When Cd substituting for Ga (site 7 of 7) in Ti5Ga11 (P4mm) (4.55% Cd) is calculated with r2SCAN meta-GGA, the unit-cell parameter a is 3.883 Å, the c lattice constant is 16.54 Å, the average nearest-neighbor distance at the 12-coordinate dopant site is 2.876 Å and the per-atom volume change ΔV/V_0 is 1.239 %.
When the (001) surface of TiTa2Ge6 (C222) (20.2 Å film) is calculated with DFT (PBEsol), the vacuum work function is 4.32 eV.
We ran HSE06 hybrid DFT on HfTaB4 (P6/mmm) (remark: doubtful) and found that its DOS within ~0.4 eV of E_F is 0.207 states/eV per atom.
When Sb substituting for Se (site 1 of 2) in Cd4SSe3 (Pmn21) (1 in 12) is calculated with HSE06 hybrid DFT (remark: doubtful: it includes the strain energy of another functional's geometry), the substitution energy is 2.58 eV.
When a neutral vacancy on the B sublattice (3-fold site) in Ti2NbB4 (Immm) (relative to the pure elements, supercell of 35 atoms) is calculated with r²SCAN+rVV10, the formation energy E_f is 2.94 eV.
When CoSeS (P2_13) is calculated with DFT (PBEsol), the calculated E_g is 0.00 eV.
When Fe2PdAl2B2(100) (Cmmm) (7.2 Å thick) is calculated with DFT (PBEsol), the net magnetization is 0.34 μB/atom.
When the (110) surface of Pt2Cu3 (P42/m) (8.2 Å film) is calculated with vdW-DF-C09, the vacuum work function is 4.84 eV.
When neutral antisite Na on the Ag sublattice in NaAgIn2Te4 (I-4) (relative to the pure elements, supercell of 32 atoms) is calculated with r2SCAN meta-GGA, the formation energy E_f is -1.48 eV.
When Pt2AgSe3 (P-3m1) is calculated with r2SCAN meta-GGA, the Hill shear modulus is 21.91 GPa, the VRH Young's modulus is 58.86 GPa, the c11 is 124.5 GPa, the c12 is 50.34 GPa, the c13 is 44.45 GPa and the c33 is 66.75 GPa.
We ran r²SCAN+D3(BJ) on a neutral vacancy on the Ti sublattice (site 2 of 4) in HfTi4Se5Te5 (P3m1) (relative to the pure elements, supercell of 45 atoms) and found that its formation energy E_f is 6.67 eV.
We ran PBEsol+D3 on BiI2Br (P1) and found that its electron effective mass is 0.60 m₀.
When a neutral vacancy on the W sublattice (14-fold site) in Nb3W2Mo (P4mm) (supercell size: 24 atoms) is calculated with vdW-DF-C09, the DOS within ~0.4 eV of E_F is 0.836 states/eV per atom.
We ran r²SCAN+rVV10+SOC on TaZn8(100) (I4/mmm) (8.2 Å thick) and found that its vacuum work function is 4.29 eV.
We ran HSE06+D3(BJ) on SnPtS3Te (Cm) and found that its DOS within ~0.4 eV of E_F is 0.083 states/eV per atom.
We ran HSE06 hybrid DFT on ScRh4(110) (I4/m) (4.3 Å thick) (remark: doubtful: it includes the strain energy of another functional's geometry) and found that its E_surf is 2.22 J/m^2.
When a 2D form of antimony sulfide (P-1) (2-layer stack) is calculated with rVV10, the cleavage energy E_cl is 0.39 J/m^2.
When Sn on the In site in Mg2CuInSe4 (Cm) (site fraction 1/6) is calculated with r2SCAN meta-GGA, the substitution energy is 1.29 eV.
When gallium(III) oxide(010) (Pbcn) (7.5 Å thick) is calculated with r²SCAN+D3(BJ)-ATM, the electron affinity (EA) is 5.29 eV. Experiment gives Ga2O3 (β) an electron affinity of 4 eV (bulk).
When P substituting for S in KHS (Cmcm) (1 in 8) is calculated with PBEsol+SOC, the total spin moment m_s of the cell is 1 μ_B, the largest on-site spin moment is 0.341 μ_B and the maximum magnitude of the site-projected orbital moment is 0.018 μ_B.
We ran HSE03 on the (110) surface of BaCoTaO5 (C2/c) (10.6 Å film) and found that its electron affinity (EA) is 2.87 eV.
When Au substituting for Zn (12-fold site) in AgCu4Zn8 (C2/m) (1 in 16) is calculated with r2SCAN meta-GGA, the unit-cell parameter a is 9.935 Å, the cell parameter along the b axis is 8.465 Å, the c lattice constant is 4.980 Å, the average nearest-neighbor distance at the 12-coordinate dopant site is 2.751 Å and the per-atom volume change ΔV/V_0 is 1.637 %.
When the (100) surface of Sr2Ti2AsSbOF2 (I4mm) (8.1 Å film) is calculated with DFT (PBEsol), the vacuum work function is 2.63 eV.
We ran r2SCAN meta-GGA on Ni2AgIn2(10-10) (P-3m1) (11.2 Å thick) and found that its avg. NN distance r_NN is 2.548 Å, its film thickness measured between the outermost atomic centers is 10.10 Å and its shortest interatomic distance d_min is 2.441 Å.
When Ag3SnSb (P2_1/m) is calculated with optB88-vdW, the DOS within ~0.4 eV of E_F is 0.373 states/eV per atom.
When Cu3Al4(11-20) (R-3m) (7.0 Å thick) is calculated with DFT (PBEsol), the vacuum work function is 4.38 eV.
We ran DFT (PBEsol) on a (001)-oriented film of La3Y2Au3 (thickness t ≈ 11 Å (ordered-cell indices), Gd substitution at the outermost Y sites) and found that its DOS within ~0.2 eV of E_F is 3.104 states/eV per atom, its spin polarisation near the Fermi level is -49.15 % and its largest on-site spin moment is 6.983 μ_B.
We ran vdW-DF2 on a 2D form of Sn2PtSe6 (P-31m) (thickness 1 layer) and found that its electron affinity (EA) is 4.94 eV.
We ran HSE06 hybrid DFT on hafnium germanate (I4_1/a) and found that its formation enthalpy is -2.68 eV atom⁻¹.
When Ca2AgN(001) (Cmcm) (4.9 Å thick) is calculated with HSE12+SOC (remark: doubtful: it includes the strain energy of another functional's geometry), the E_surf is 0.57 J/m^2.
We ran SevenNet-0 (machine-learned potential) on the neutral Mg self-interstitial in Mg2La3Ga9 (C2/m) (relative to the pure elements, supercell of 28 atoms) and found that its formation energy E_f is 0.65 eV.
We ran r2SCAN meta-GGA on a neutral vacancy on the N sublattice in Hf4NO (P-1) (supercell size: 36 atoms) and found that its average outward relaxation of the first-neighbor shell around the defect is 0.036 Å and its greatest distance moved by any host atom is 0.064 Å.